Computed values

With LDA, we obtain for Cs2MnS2 (space group Ibam) (remark: doubtful) a m$_{h}$* (harmonic average over directions) of 1.877 mₑ.